With DFT (PBE), we obtain for AuCu2I3 (space group No. 156) a harmonic average of the effective mass of holes over crystal directions of 0.360 m0. Calculations on AgTaO3 (space group R-3c) (+1.5% uniaxial strain along [1-100]) with DFT-LDA (remark: doubtful) yield a harmonic average of the effective mass of holes over crystal directions of 1.770 m0. With DFT (PBE), we obtain for Cd3SeTe2 (space group No. 156) (+1% uniaxial deformation along [1-100]) (remark: doubtful: the gap is so narrow that the bands may be inverted) a harmonic average of the effective mass of holes over crystal directions of 0.103 m0. Calculations on YScGaN3 (space group No. 44) with DFT (PBEsol) yield a harmonic average of the effective mass of holes over crystal directions of 0.443 m0.